Within LAK, hcp Cd (P63/mmc) (r2SCAN structure) is found to have a ρλ along the a axis at constant λ of 12.5 ×10⁻¹⁶ Ω m², a product of bulk resistivity and electron mean free path for current along c, with constant mean free path of 12.4 ×10⁻¹⁶ Ω m² and a ρλ (constant λ, from direction-averaged σ) of 12.5 ×10⁻¹⁶ Ω m².

Y3Os8B6 (Fmmm) (r2SCAN structure, axes a < b < c) was studied in r2SCAN+SOC, where its ρλ along the a axis at constant λ equals 18.9 ×10⁻¹⁶ Ω m², its ρλ along the b axis at constant λ equals 26.8 ×10⁻¹⁶ Ω m², its product of bulk resistivity and electron mean free path for current along c, with constant mean free path equals 20.8 ×10⁻¹⁶ Ω m² and its ρλ (constant λ, from direction-averaged σ) equals 21.7 ×10⁻¹⁶ Ω m².

filled skutterudite BaOs4Sb12 (cell and coordinates from the r²SCAN meta-GGA) was studied in PBEsol, where its product of bulk resistivity and electron mean free path, ρ₀λ, for constant mean free path equals 33.0 ×10⁻¹⁶ Ω m².

Within PBEsol, ZrCuGa (P6_3/mmc) (remark: not checked against measurements; the lattice has imaginary phonons at 295 K in one or more functionals) is found to have a ρλ along the a axis at constant λ of 12.1 ×10⁻¹⁶ Ω m², a product of bulk resistivity and electron mean free path for current along c, with constant mean free path of 7.62 ×10⁻¹⁶ Ω m² and a direction-averaged ρ₀λ product (constant mean free path approximation) of 10.1 ×10⁻¹⁶ Ω m².

Within r2SCAN, CaAuSn (Imm2) (relaxed using the r2SCAN functional, a the shortest axis and c the longest) is found to have a ρλ along the a axis at constant λ of 32.7 ×10⁻¹⁶ Ω m², a ρλ along the b axis at constant λ of 17.4 ×10⁻¹⁶ Ω m², a product of bulk resistivity and electron mean free path for current along c, with constant mean free path of 38.6 ×10⁻¹⁶ Ω m² and a ρλ (constant λ, from direction-averaged σ) of 26.3 ×10⁻¹⁶ Ω m².

Within TASK, LuRh3B2 (P6/mmm) (remark: not checked against measurements) is found to have a ρλ along the a axis at constant λ of 31.5 ×10⁻¹⁶ Ω m², a product of bulk resistivity and electron mean free path for current along c, with constant mean free path of 5.72 ×10⁻¹⁶ Ω m² and a direction-averaged ρ₀λ product (constant mean free path approximation) of 12.6 ×10⁻¹⁶ Ω m².

YAg (Pm-3m) (r2SCAN structure) was studied in LAK, where its product of bulk resistivity and electron mean free path, ρ₀λ, for constant mean free path equals 12.3 ×10⁻¹⁶ Ω m².

Within r2SCAN, ZrCo3B2 (P6/mmm) (cell and coordinates from the r²SCAN meta-GGA) (remark: the lattice has imaginary phonons at 295 K in one or more functionals) is found to have a ρλ along the a axis at constant λ of 22.8 ×10⁻¹⁶ Ω m², a product of bulk resistivity and electron mean free path for current along c, with constant mean free path of 5.03 ×10⁻¹⁶ Ω m² and a ρλ (constant λ, from direction-averaged σ) of 10.5 ×10⁻¹⁶ Ω m².

pentaniobium trisilicide (Nb5Si3) (I4/mcm) (cell and coordinates from the r²SCAN meta-GGA) was studied in LAK, where its ρλ along the a axis at constant λ equals 18.2 ×10⁻¹⁶ Ω m², its product of bulk resistivity and electron mean free path for current along c, with constant mean free path equals 16.9 ×10⁻¹⁶ Ω m² and its ρλ (constant λ, from direction-averaged σ) equals 17.8 ×10⁻¹⁶ Ω m².

Within RPBE, D022 tantalum trialuminide (I4/mmm) (tetragonal D0_22-ordered, space group I4/mmm (No. 139)) (remark: not checked against measurements) is found to have a ρλ along the a axis at constant λ of 61.2 ×10⁻¹⁶ Ω m², a product of bulk resistivity and electron mean free path for current along c, with constant mean free path of 43.5 ×10⁻¹⁶ Ω m² and a direction-averaged ρ₀λ product (constant mean free path approximation) of 53.9 ×10⁻¹⁶ Ω m².

Within r2SCAN+SOC, Zr3Al2 (P4_2/mnm) (cell and coordinates from the r²SCAN meta-GGA) is found to have a ρλ along the a axis at constant λ of 24.1 ×10⁻¹⁶ Ω m², a product of bulk resistivity and electron mean free path for current along c, with constant mean free path of 10.7 ×10⁻¹⁶ Ω m² and a ρλ (constant λ, from direction-averaged σ) of 17.0 ×10⁻¹⁶ Ω m².

Within LAK, tin triphosphide (SnP3) (R-3m) (cell and coordinates from the r²SCAN meta-GGA) is found to have a ρλ along the a axis at constant λ of 35.0 ×10⁻¹⁶ Ω m², a product of bulk resistivity and electron mean free path for current along c, with constant mean free path of 19.7 ×10⁻¹⁶ Ω m² and a ρλ (constant λ, from direction-averaged σ) of 27.8 ×10⁻¹⁶ Ω m².

Cr3Si-type triniobium aluminide was studied in LAK (remark: not checked against measurements; the lattice has imaginary phonons at 295 K in one or more functionals), where its product of bulk resistivity and electron mean free path, ρ₀λ, for constant mean free path equals 7.38 ×10⁻¹⁶ Ω m².

Sr2Pd (Pnma) (r2SCAN structure, axes b < a < c) was studied in HSE06, where its ρλ along the a axis at constant λ equals 39.7 ×10⁻¹⁶ Ω m², its ρλ along the b axis at constant λ equals 40.3 ×10⁻¹⁶ Ω m², its product of bulk resistivity and electron mean free path for current along c, with constant mean free path equals 33.6 ×10⁻¹⁶ Ω m² and its ρλ (constant λ, from direction-averaged σ) equals 37.6 ×10⁻¹⁶ Ω m².

LaCuGe2 (Cmcm) (r2SCAN structure, axes c < a < b) was studied in LAK, where its ρλ along the a axis at constant λ equals 20.3 ×10⁻¹⁶ Ω m², its ρλ along the b axis at constant λ equals 40.4 ×10⁻¹⁶ Ω m², its product of bulk resistivity and electron mean free path for current along c, with constant mean free path equals 23.5 ×10⁻¹⁶ Ω m² and its ρλ (constant λ, from direction-averaged σ) equals 25.7 ×10⁻¹⁶ Ω m².

antiperovskite Sc3PbB (cell and coordinates from the r²SCAN meta-GGA) was studied in r2SCAN+SOC, where its product of bulk resistivity and electron mean free path, ρ₀λ, for constant mean free path equals 72.3 ×10⁻¹⁶ Ω m².

D022 niobium trialuminide (I4/mmm) (cell and coordinates from the r²SCAN meta-GGA) was studied in r2SCAN, where its ρλ along the a axis at constant λ equals 87.6 ×10⁻¹⁶ Ω m², its product of bulk resistivity and electron mean free path for current along c, with constant mean free path equals 62.9 ×10⁻¹⁶ Ω m² and its ρλ (constant λ, from direction-averaged σ) equals 77.4 ×10⁻¹⁶ Ω m².

Within LAK, Ni2In-type Zr2Al (cell and coordinates from the r²SCAN meta-GGA) is found to have a ρλ along the a axis at constant λ of 16.1 ×10⁻¹⁶ Ω m², a product of bulk resistivity and electron mean free path for current along c, with constant mean free path of 9.36 ×10⁻¹⁶ Ω m² and a ρλ (constant λ, from direction-averaged σ) of 13.0 ×10⁻¹⁶ Ω m².

TiRuSi (Ima2) (r2SCAN-relaxed structure, c < a < b) was studied in PBEsol, where its ρλ along the a axis at constant λ equals 18.1 ×10⁻¹⁶ Ω m², its ρλ along the b axis at constant λ equals 63.6 ×10⁻¹⁶ Ω m², its product of bulk resistivity and electron mean free path for current along c, with constant mean free path equals 54.4 ×10⁻¹⁶ Ω m² and its ρλ (constant λ, from direction-averaged σ) equals 33.6 ×10⁻¹⁶ Ω m².

ReAl12 (Im-3) (cell and coordinates from the r²SCAN meta-GGA) was studied in PBEsol, where its product of bulk resistivity and electron mean free path, ρ₀λ, for constant mean free path equals 23.1 ×10⁻¹⁶ Ω m².

Within HSE06, potassium hexaboride (KB6) (Pm-3m) (cell and coordinates from the r²SCAN meta-GGA) is found to have a product of bulk resistivity and electron mean free path, ρ₀λ, for constant mean free path of 17.6 ×10⁻¹⁶ Ω m².

Sc2Ir (Fd-3m) (cell and coordinates from the r²SCAN meta-GGA) was studied in r2SCAN+SOC, where its product of bulk resistivity and electron mean free path, ρ₀λ, for constant mean free path equals 37.8 ×10⁻¹⁶ Ω m².

Within PBEsol, YAu (Cmcm) (r2SCAN structure, axes a < c < b) is found to have a ρλ along the a axis at constant λ of 14.2 ×10⁻¹⁶ Ω m², a ρλ along the b axis at constant λ of 17.2 ×10⁻¹⁶ Ω m², a product of bulk resistivity and electron mean free path for current along c, with constant mean free path of 15.6 ×10⁻¹⁶ Ω m² and a ρλ (constant λ, from direction-averaged σ) of 15.6 ×10⁻¹⁶ Ω m².

Within r2SCAN+SOC, NaPt3B (P6/mmm) (cell and coordinates from the r²SCAN meta-GGA) is found to have a ρλ along the a axis at constant λ of 14.4 ×10⁻¹⁶ Ω m², a product of bulk resistivity and electron mean free path for current along c, with constant mean free path of 12.9 ×10⁻¹⁶ Ω m² and a ρλ (constant λ, from direction-averaged σ) of 13.9 ×10⁻¹⁶ Ω m².